Q: What does PBEsol give for hcp Al?
A: The D(E) averaged from about 0.2 eV below to about 0.2 eV above EF is 0.424 states/eV per atom and the mean Fermi velocity ⟨vF⟩ is 14.62 10⁵ m/s.

Q: What does HSE06+D3 give for orthorhombic CH₃SiNO [Pnma, No. 62] (biaxial ε∥ = +1%, (001) plane)?
A: The maximum distance from N to its first-shell neighbors is 1.192 Å and the out-of-plane strain normal to (001) is -2.058 %.

Q: What does LDA give for monoclinic C₁₃H₁₀N₄O₅ [C2, No. 5] (at p = 0.5 GPa) (remark: doubtful)?
A: The hole eff. mass (directional harmonic avg.) is 3.143 m_e.

Q: What does HISS give for monoclinic intermetallic Au₃Cu₇ [C2/m, No. 12] (uniaxially strained by +2.4% along [100])?
A: The computed band gap is 0.0 eV.

Q: What does PBEsol give for Ti2CrIr2CuGa2 [P-4m2] (+1.5% uniaxial strain along [100], other dimensions held)?
A: The net spin moment is 0.2 μ_B/atom.

Task: estimate the r2SCAN-L result for rhombohedral B₂PAs [R3m, No. 160].
Answer: computed band gap 1.3 eV

Q: What does rMS-RPBEl give for MnIrP [P-62m] (remark: doubtful: it includes the strain energy of another functional's geometry)?
A: The ΔEf is -0.5 eV per atom.

Task: estimate the LDA+SOC result for Y2RePt3Si4 [P-4m2].
Answer: D(E) averaged from about 0.2 eV below to about 0.2 eV above EF 0.383 states/eV per atom

Task: estimate the rev-vdW-DF2 result for Ti4S5Te3 [P3m1] (on the lattice of Sn4S5Te3).
Answer: computed band gap 0.0 eV

Q: What does PBEsol give for PbSnZnTe3 [I4mm]?
A: The ΔEf is -0.2 eV per atom.

Q: What does PBEsol give for tetragonal lead tantalum oxide PbTa₇O₉ [P4/mmm, No. 123]?
A: The ΔEf is -2.1 eV per atom.

Q: What does AM05 give for Ba2ScTaO6 [Pmm2] (remark: doubtful: it includes the strain energy of another functional's geometry)?
A: The ΔEf is -3.1 eV per atom.

Task: estimate the r2SCAN result for monoclinic Bi₂InS₄I [C2/m, No. 12] (+3% (001) biaxial strain, out-of-plane dimension fixed) (remark: doubtful).
Answer: hole eff. mass (directional harmonic avg.) 0.908 m_e

Q: What does PBE0 give for orthorhombic ordered Ba₀.₂₅Sr₀.₅Ca₀.₂₅S [Cmmm, No. 65] (biaxial ε∥ = -3%, (001) plane) (remark: doubtful: the step to a band edge, which was taken from another method's bands, may not hold here)?
A: The computed band gap is 3.8 eV.

Task: estimate the BLYP result for tetragonal intermetallic Nb₃Ni₄ [I4/mmm, No. 139].
Answer: D(E) averaged from about 0.2 eV below to about 0.2 eV above EF 0.736 states/eV per atom

Q: What does PET-MAD-S 1.6 (machine-learned potential) give for monoclinic strontium molybdenum sulfide Sr₃MoS₆ [P2₁/c, No. 14]?
A: The modulus of rigidity (Hill average) is 18.57 GPa, the polycrystalline Young's modulus (Hill) is 49.93 GPa, the VRH Poisson's ratio is 0.344, the isotropic aggregate VP is 4.626 km/s, the aggregate shear-wave velocity VS is 2.255 km/s and the Debye characteristic temperature from elastic data is 257.7 K.

Task: estimate the TPSSh result for corundum-type Mg₄Ta₂O₉ (at p = 6 GPa).
Answer: computed min. direct gap 5.383 eV

Q: What does PBEsol give for tetragonal tungsten iron boride W₂FeB₂ [P4/mbm, No. 127] (uniaxially strained by +0.5% along [001])?
A: The volume is 10 Å3/atom.

Task: estimate the rev-vdW-DF2 result for trigonal Sn₂PtS₃Se₃ [P3m1, No. 156] (biaxial ε∥ = -1.6%, (0001) plane).
Answer: E(ε) − E(0) 5.275 meV/atom and average in-plane normal stress (+ tensile, − compressive) -2.329 GPa

Task: estimate the rVV10 result for C4H9NO3 [P212121] (remark: doubtful).
Answer: hole eff. mass (directional harmonic avg.) 2.658 m_e

Task: estimate the r2SCAN+D3(BJ) result for Kr [Fm-3m] (at 3 GPa).
Answer: volume 34 Å3/atom

Q: What does r2SCAN give for In3Ga3PSb5 [Pmm2]?
A: The mass density is 6.771 g/cm3, the mean nearest-neighbour distance is 2.859 Å, the a is 5.554 Å, the lattice parameter b is 5.605 Å, the c-axis lattice parameter is 9.402 Å and the average of the 6 shortest interatomic distances from the P site is 2.866 Å.

Task: estimate the r2SCAN+D3(BJ) result for orthorhombic C₆H₁₈AlCl₃N₂ [Pnma, No. 62] (ε = +2% along [100], all other strain components zero).
Answer: E(ε) − E(0) 0.135 meV/atom and σ_uniaxial (tensile > 0) 0.187 GPa

Task: estimate the PBEsol result for cubic intermetallic Rh₂MnGa [Fm-3m, No. 225].
Answer: mass density 10.22 g/cm3, mean nearest-neighbour distance 2.593 Å, a 5.989 Å and average of the 8 shortest interatomic distances from the Rh site 2.593 Å

Task: estimate the PBEsol result for tetragonal intermetallic MgScAl₆ [P4/mmm, No. 123] (remark: without LO-TO splitting).
Answer: highest-frequency Γ mode without LO–TO splitting 322 cm⁻¹

Q: What does r2SCAN+D3(BJ) give for monoclinic C₅H₈Te₃ [C2/c, No. 15] (at p = 6 GPa)?
A: The hole eff. mass (directional harmonic avg.) is 0.300 m_e.

Task: estimate the r2SCAN result for rhombohedral mercury lead selenide HgPb₄Se₅ [R-3m, No. 166].
Answer: volume 28 Å3/atom

Q: What does optB88-vdW give for orthorhombic hafnium oxide HfO₃ [Cmcm, No. 63] (biaxial ε∥ = +0.5%, (010) plane)?
A: The average electron effective mass is 1.03 m_e.

Q: What does PBEsol give for rhombohedral LaYScAlO₆ [R3, No. 146] (+1.6% (0001) biaxial strain, out-of-plane dimension fixed)?
A: The low-frequency dielectric constant is 27.

Q: What does LDA give for tetragonal Ba₃In₂O₅Se [P4/mmm, No. 123]?
A: The volume is 18 Å3/atom.

Task: estimate the OFR2 result for rhombohedral TaTiNbW₄Cr [R-3m, No. 166] (R-3m atomic arrangement with 0% mixed pairs).
Answer: D(E) averaged from about 0.4 eV below to about 0.4 eV above EF 0.844 states/eV per atom

Task: estimate the HSE06 result for LiNbO3-type ZnGeO₃ (remark: doubtful: it includes the strain energy of another functional's geometry).
Answer: ΔEf -1.6 eV per atom